r2SCAN meta-GGA predicts that a Mn self-interstitial in manganous ferrocyanide (space group No. 162) has an interstitial manganese binding energy of -1.95 eV, a relaxation volume of one Mn interstitial of 5.5 Å3 and a change in the cell's net magnetic moment due to a single manganese interstitial of 3 Bohr magnetons.